Calculated properties

gaseous RuClBr, name: bromochlororuthenium by binary-encounter-Bethe (BEB) theory on G0W0 levels//ωB97X-D3(BJ) (remark: not checked against measurements) -> total cross section for ionization by electron impact at 12 eV 0.598 Å², total cross section for ionization by electron impact at 15 eV 2.81 Å², total cross section for ionization by electron impact at 20 eV 6.12 Å², total cross section for ionization by electron impact at 30 eV 10.1 Å², total cross section for ionization by electron impact at 50 eV 12.9 Å², total cross section for ionization by electron impact at 70 eV 13.3 Å²
gaseous CF3CF=CH2, name: 2,3,3,3-tetrafluoropropene by binary-encounter-Bethe (BEB) theory on G0W0 levels//ωB97X-D3(BJ) (remark: not checked against measurements) -> total cross section for ionization by electron impact at 12 eV 0.0570 Å², total cross section for ionization by electron impact at 15 eV 0.334 Å², total cross section for ionization by electron impact at 20 eV 1.56 Å², total cross section for ionization by electron impact at 30 eV 4.63 Å², total cross section for ionization by electron impact at 50 eV 8.05 Å², total cross section for ionization by electron impact at 70 eV 9.45 Å²
gaseous CuCl2, name: copper dichloride by binary-encounter-Bethe (BEB) theory on Hartree-Fock orbitals with an ωB97M-V threshold (remark: not checked against measurements) -> total cross section for ionization by electron impact at 12 eV 0.0857 Å², total cross section for ionization by electron impact at 15 eV 1.08 Å²
gaseous TiH4, name: titanium tetrahydride by binary-encounter-Bethe (BEB) theory on G0W0 levels//ωB97X-D3(BJ) (remark: not checked against measurements) -> total cross section for ionization by electron impact at 12 eV 0.154 Å², total cross section for ionization by electron impact at 15 eV 1.26 Å², total cross section for ionization by electron impact at 20 eV 2.85 Å², total cross section for ionization by electron impact at 30 eV 4.63 Å², total cross section for ionization by electron impact at 50 eV 5.74 Å², total cross section for ionization by electron impact at 70 eV 5.90 Å²
gaseous SiCl3(OiPr), name: trichloro(isopropoxy)silane by binary-encounter-Bethe (BEB) theory on G0W0 levels//ωB97X-D3(BJ) (remark: not checked against measurements) -> total cross section for ionization by electron impact at 12 eV 0.0701 Å², total cross section for ionization by electron impact at 15 eV 2.10 Å², total cross section for ionization by electron impact at 20 eV 7.30 Å², total cross section for ionization by electron impact at 30 eV 14.8 Å², total cross section for ionization by electron impact at 50 eV 21.1 Å², total cross section for ionization by electron impact at 70 eV 22.4 Å²
gaseous NbCl4(OtBu), name: (tert-butoxo)tetrachloroniobium by binary-encounter-Bethe (BEB) theory on Hartree-Fock orbitals with an ωB97M-V threshold (remark: not checked against measurements) -> total cross section for ionization by electron impact at 12 eV 0.205 Å², total cross section for ionization by electron impact at 15 eV 2.18 Å², total cross section for ionization by electron impact at 20 eV 8.24 Å², total cross section for ionization by electron impact at 30 eV 17.0 Å², total cross section for ionization by electron impact at 50 eV 24.6 Å², total cross section for ionization by electron impact at 70 eV 26.4 Å²
gaseous BMe2(SiCl3), name: dimethyl(trichlorosilyl)borane by binary-encounter-Bethe (BEB) theory on G0W0 levels//ωB97X-D3(BJ) (remark: not checked against measurements) -> total cross section for ionization by electron impact at 12 eV 0.269 Å², total cross section for ionization by electron impact at 15 eV 2.54 Å², total cross section for ionization by electron impact at 20 eV 7.87 Å², total cross section for ionization by electron impact at 30 eV 15.1 Å², total cross section for ionization by electron impact at 50 eV 20.5 Å², total cross section for ionization by electron impact at 70 eV 21.4 Å²
gaseous SiH2Et2, name: diethylsilane by binary-encounter-Bethe (BEB) theory on G0W0 levels//ωB97X-D3(BJ) (remark: not checked against measurements) -> total cross section for ionization by electron impact at 12 eV 0.313 Å², total cross section for ionization by electron impact at 15 eV 2.04 Å², total cross section for ionization by electron impact at 20 eV 5.99 Å², total cross section for ionization by electron impact at 30 eV 11.6 Å², total cross section for ionization by electron impact at 50 eV 15.7 Å², total cross section for ionization by electron impact at 70 eV 16.4 Å²